{"compound": "clean TiN(100) surface", "system": "hexamethyldisilazane adsorbed, 1.16 nm² cell", "method": "r2SCAN+rVV10", "change in surface dipole moment per simulation cell upon adsorption (positive when its positive end faces outward) [e Å]": 0.22, "work function change ΔΦ on adsorption [eV]": -0.37, "ZPE correction to the adsorption energy [eV]": 0.03, "ΔS_ads (harmonic, 250 °C, 1 bar) [J/(mol K)]": -203}
{"compound": "Si(100)-(2×1), with one OH and one H on each dimer, and every OH on the same side of the row", "system": "MoO2Cl2 adsorbed, 1.18 nm² cell", "method": "r2SCAN+rVV10", "change in surface dipole moment per simulation cell upon adsorption (positive when its positive end faces outward) [e Å]": -0.31, "ZPE correction to the adsorption energy [eV]": 0.05, "ΔS_ads (harmonic, 250 °C, 1 bar) [J/(mol K)]": -193}
{"compound": "dried amorphous SiO2, with strained, exposed Si and 1.4 free OH per nm²", "system": "tricarbonyl(trimethylenemethane)ruthenium adsorbed, 1.45 nm² cell", "method": "r2SCAN+rVV10", "remark": "one patch of a glass that a learned potential made; the slab has a lower form", "change in surface dipole moment per simulation cell upon adsorption (positive when its positive end faces outward) [e Å]": 0.13, "ZPE correction to the adsorption energy [eV]": 0.03, "ΔS_ads (harmonic, 250 °C, 1 bar) [J/(mol K)]": -185}
{"compound": "a-Al2O3 slab with 7.2 surface OH per nm²", "system": "CF3C2H4SH adsorbed, 1.11 nm² cell", "method": "r2SCAN+rVV10", "remark": "one patch of a glass that a learned potential made; the slab has a lower form", "change in surface dipole moment per simulation cell upon adsorption (positive when its positive end faces outward) [e Å]": 0.21, "ZPE correction to the adsorption energy [eV]": 0.06, "ΔS_ads (harmonic, 250 °C, 1 bar) [J/(mol K)]": -190}
{"compound": "amorphous Si3N4 with 4.3 NH2 and 4.3 NH per nm², carrying the product of N-H* + MoF6 → N-MoF5* + HF", "system": "H2 adsorbed, 1.16 nm² cell", "method": "r2SCAN+rVV10", "remark": "one patch of a glass that a learned potential made; the precursor's own reaction is doubtful; the slab has a lower form", "change in surface dipole moment per simulation cell upon adsorption (positive when its positive end faces outward) [e Å]": 0.00, "ZPE correction to the adsorption energy [eV]": 0.05, "ΔS_ads (harmonic, 250 °C, 1 bar) [J/(mol K)]": -69}
{"compound": "bare W(110)", "system": "(dimethylamino)dimethyl(3,3,3-trifluoropropyl)silane adsorbed, 1.13 nm² cell", "method": "r2SCAN+rVV10", "change in surface dipole moment per simulation cell upon adsorption (positive when its positive end faces outward) [e Å]": 0.83, "work function change ΔΦ on adsorption [eV]": -1.33, "ZPE correction to the adsorption energy [eV]": -0.02, "ΔS_ads (harmonic, 250 °C, 1 bar) [J/(mol K)]": -232}
{"compound": "a-TiO2 slab with 4.1 surface OH per nm²", "system": "tetrakis(dimethylamido)molybdenum adsorbed, 1.46 nm² cell", "method": "r2SCAN+rVV10", "remark": "an electron probably moves on adsorption; one patch of a glass that a learned potential made", "change in surface dipole moment per simulation cell upon adsorption (positive when its positive end faces outward) [e Å]": 1.30, "ZPE correction to the adsorption energy [eV]": 0.20, "ΔS_ads (harmonic, 250 °C, 1 bar) [J/(mol K)]": -267}
{"compound": "amorphous HfO2 with 6.7 × 10¹⁴ F atoms/cm²", "system": "MoF6 adsorbed, 1.19 nm² cell", "method": "r2SCAN+rVV10", "remark": "includes a rearrangement of the surface; one patch of a glass that a learned potential made; the slab has a lower form", "change in surface dipole moment per simulation cell upon adsorption (positive when its positive end faces outward) [e Å]": -0.52, "ZPE correction to the adsorption energy [eV]": 0.05, "ΔS_ads (harmonic, 250 °C, 1 bar) [J/(mol K)]": -192}
{"compound": "pristine Mo(110)", "system": "(benzene)(1,3-cyclohexadiene)ruthenium adsorbed, 1.12 nm² cell", "method": "r2SCAN+rVV10", "remark": "crowded by its periodic images; the adsorbed molecule has a nearly broken bond", "change in surface dipole moment per simulation cell upon adsorption (positive when its positive end faces outward) [e Å]": 0.71, "work function change ΔΦ on adsorption [eV]": -1.20, "ZPE correction to the adsorption energy [eV]": -0.20, "ΔS_ads (harmonic, 250 °C, 1 bar) [J/(mol K)]": -221}
{"compound": "pristine Cu(111)", "system": "pinacolborane adsorbed, 0.88 nm² cell", "method": "r2SCAN+rVV10", "change in surface dipole moment per simulation cell upon adsorption (positive when its positive end faces outward) [e Å]": 0.67, "work function change ΔΦ on adsorption [eV]": -1.36, "ZPE correction to the adsorption energy [eV]": -0.02, "ΔS_ads (harmonic, 250 °C, 1 bar) [J/(mol K)]": -162}
{"compound": "pristine Ru(0001)", "system": "isopropoxodimethylaluminium adsorbed, 1.01 nm² cell", "method": "r2SCAN+rVV10", "change in surface dipole moment per simulation cell upon adsorption (positive when its positive end faces outward) [e Å]": 0.70, "work function change ΔΦ on adsorption [eV]": -1.29, "ZPE correction to the adsorption energy [eV]": -0.04, "ΔS_ads (harmonic, 250 °C, 1 bar) [J/(mol K)]": -227}
{"compound": "pristine Pt(111)", "system": "tricarbonyl(cycloheptatriene)molybdenum adsorbed, 1.07 nm² cell", "method": "r2SCAN+rVV10", "remark": "a lower, reacted state exists; crowded by its periodic images; its electronic state is in doubt; the adsorbed molecule has a nearly broken bond", "change in surface dipole moment per simulation cell upon adsorption (positive when its positive end faces outward) [e Å]": 0.58, "work function change ΔΦ on adsorption [eV]": -0.98, "ZPE correction to the adsorption energy [eV]": -0.05, "ΔS_ads (harmonic, 250 °C, 1 bar) [J/(mol K)]": -261}
{"compound": "hydroxylated monoclinic ZrO2(-111), with 4.5 bridging OH per nm²", "system": "Hf(NO3)4 adsorbed, 1.33 nm² cell", "method": "r2SCAN+rVV10", "remark": "includes a rearrangement of the surface; the adsorbed molecule has a nearly broken bond", "change in surface dipole moment per simulation cell upon adsorption (positive when its positive end faces outward) [e Å]": -0.77, "ZPE correction to the adsorption energy [eV]": 0.05, "ΔS_ads (harmonic, 250 °C, 1 bar) [J/(mol K)]": -230}
{"compound": "amorphous Ta2O5 with 4.7 OH per nm²", "system": "Mo(C6H6)2 adsorbed, 1.27 nm² cell", "method": "r2SCAN+rVV10", "remark": "one patch of a glass that a learned potential made; the slab has a lower form", "change in surface dipole moment per simulation cell upon adsorption (positive when its positive end faces outward) [e Å]": -0.01, "ZPE correction to the adsorption energy [eV]": 0.05, "ΔS_ads (harmonic, 250 °C, 1 bar) [J/(mol K)]": -171}